Simulation summary

inverse perovskite Ti3InC by DFT-PBEsol => N(E) within ~0.2 eV of E_F 0.673 states/eV per atom, direction-averaged ω_p 2.832 eV, orientation-averaged ρλ product 16.09 10⁻¹⁶ Ω m²
ZrNb2C3 in P-3m1, #164 by DFT (LDA) => N(E) within ~0.2 eV of E_F 0.311 states/eV per atom